PBE gives Co4OsN4 (cobalt osmium nitride) (space group P-43m, No. 215) (remark: doubtful: it includes the strain energy of another functional's geometry) a ΔEf of 0.39 eV per atom.
optB88-vdW predicts that MoWTe4 (molybdenum tungsten telluride) (space group P-6m2, No. 187) has a ΔEf of -0.12 eV per atom.
PBE+U gives BaFeV3O10 (barium iron vanadium oxide) (space group P-1, No. 2) a ΔEf of -2.38 eV per atom.
PET-OMAD-S (machine-learned potential) predicts that In3GaPAs3 (space group Pmm2, No. 25) has a ΔEf of -0.21 eV per atom.
LDA gives Ba3SnI8 (barium tin iodide) (space group P3m1, No. 156) (remark: doubtful: it includes the strain energy of another functional's geometry) a ΔEf of -1.74 eV per atom.
r2SCAN predicts that Pt2GeSi (space group Pmn2_1, No. 31) (remark: doubtful: it includes the strain energy of another functional's geometry) has a ΔEf of -0.58 eV per atom.
SevenNet-0 (machine-learned potential) predicts that the Rh-Ni-Cu compound RhNiCu (space group I4mm, No. 107) has a ΔEf of 0.05 eV per atom.
LDA predicts that CsRbAgSbCl6 (space group F-43m, No. 216) (remark: doubtful: it includes the strain energy of another functional's geometry) has a ΔEf of -1.43 eV per atom.
r2SCAN predicts that MoSe3 (space group Pm-3m) has a ΔEf of 0.14 eV per atom.
LDA gives In2GaAl2Sb5 (indium gallium aluminum antimonide) (space group Imm2, No. 44) a ΔEf of -0.15 eV per atom.
AM05 predicts that CoRu3Ni2Si3 (cobalt ruthenium nickel silicide) (space group I-4m2, No. 119) (remark: doubtful: it includes the strain energy of another functional's geometry) has a ΔEf of 0.03 eV per atom.
r2SCAN predicts that Mn2CoO3 (manganese cobalt oxide) (space group P-3m1, No. 164) (remark: doubtful: it includes the strain energy of another functional's geometry) has a ΔEf of -1.55 eV per atom.
optB86b-vdW gives RuCo2PtSi8 (ruthenium cobalt platinum silicide) (space group Pmmm, No. 47) (remark: doubtful: it includes the strain energy of another functional's geometry) a ΔEf of -0.40 eV per atom.
PBE gives Zn2Sn2P3As (space group C2) a ΔEf of -0.20 eV per atom.
PBEsol predicts that CuPt-type Ga2AsSb has a ΔEf of -0.18 eV per atom.
PET-OMAD-S (machine-learned potential) gives TiGe (space group P63/mmc) (started as NiAs type) a ΔEf of -0.46 eV per atom.